First-principles data

gas-phase FeI2(CO)2 fragmenting into FeI(CO)2 and atomic iodine
functional: r²SCAN-D4//ωB97X-D3(BJ)
remark: not checked against measurements; a ground state's spin is unsure
D_0: 1.92 eV

Mo in Im-3m, in tension along [211], other stresses relaxed
functional: GGA-PBEsol
remark: not checked against measurements
engineering strain corresponding to the ideal tensile strength: 19.1 %

Ga0.75Sc0.25N with 12.5% cation-site La doping in the layered-hexagonal (h-BN-type) phase, layers held planar, stress-free, one quasi-random Ga30Sc12La6N48 cell
functional: LDA
remark: not checked against measurements
E − Ewz: 209.8 meV per formula unit

Al0.83Sc0.17N with 2.08% cation-site In doping in the layered-hexagonal (h-BN-type) phase, layers held planar, stress-free, one quasi-random Al39Sc8InN48 cell
functional: HSE06 on r²SCAN+rVV10 geometries
remark: this method missed its lab check
calculated energy gap (counting any defect levels): 3.52 eV